formula, symmetry, theory, "spread of the superconducting gap over the Fermi surface in r2SCAN, with any correction for spin-orbit coupling [%]", "London penetration depth without defects in r2SCAN, with any correction for spin-orbit coupling [nm]", "coherence length without defects in r2SCAN, with any correction for spin-orbit coupling [nm]", "product of λ and the phonons' mean square energy in r2SCAN, with any correction for spin-orbit coupling [meV²]", "logarithmic mean energy of the phonons that couple in r2SCAN, with any correction for spin-orbit coupling [meV]"
Mo4N3, Imm2, r²SCAN, 46, 63, 29, 1008, 26.4